DFT results

We ran DFT-HSE06 on a neutral vacant lanthanum site (next to 6 Ni and 12 Pt) in NiPt$_4$La (P$\bar{3}$1m) (36-atom host supercell) and found that its DOS near E$_F$ (about ±0.4 eV) is 0.526 states/eV per atom.
We ran DFT-HSE06 on an indium-on-silicon substitution in NiSrSi$_2$ (R$\bar{3}$m) (on 1 of 16 sublattice sites) and found that its DOS near E$_F$ (about ±0.4 eV) is 0.271 states/eV per atom.
When an arsenic-on-tin substitution in SnTlFe$_2$O$_6$ (R3) (on 1 of 4 sublattice sites) is calculated with MGGAC (remark: doubtful: the cells may differ in a second way, such as a distortion that only some of them made, so their differences needn't come from the stated change), the DOS near E$_F$ (about ±0.4 eV) is 0.314 states/eV per atom, the spin polarisation in the vicinity of the Fermi level is -30.97 % and the total spin moment m$_s$ of the cell is 1.008 μ_B.
We ran DFT-PBEsol on Cu$_2$TeSe$_3$ (Cc) and found that its G$_{VRH}$ is 18.86 GPa, its E$_{Hill}$ is 49.38 GPa, its VRH Poisson's ratio is 0.309, its aggregate compressional wave velocity V$_P$ is 3.334 km s⁻¹ and its polycrystalline shear wave velocity is 1.753 km s⁻¹.
We ran DFT-r2SCAN on a ruthenium-on-iridium substitution (4-fold site) in Ga$_4$PdIr$_3$Y$_2$ (C222) (on 1 of 9 sublattice sites) and found that its DOS near E$_F$ (about ±0.4 eV) is 0.513 states/eV per atom.
We ran DFT-PBEsol on a platinum-on-cobalt substitution in Al$_3$CoTi$_4$ (Cm) (on 1 of 5 sublattice sites) and found that its DOS near E$_F$ (about ±0.4 eV) is 0.935 states/eV per atom.
We ran PET-MAD-S 1.6 (machine-learned potential) on AlB2P2As (C2) and found that its lowest ω$_{opt}$(Γ) (< 0 if imaginary) is 145.8 cm⁻¹.
When a lead-on-thallium substitution (next to 2 At and 4 Br) in Tl$_4$Br$_3$At (Cmmm) (on 1 of 16 sublattice sites) is calculated with DFT (LDA) (remark: doubtful: it includes the strain energy of another functional's geometry), the substitution energy E$_{sub}$ is 1.10 eV.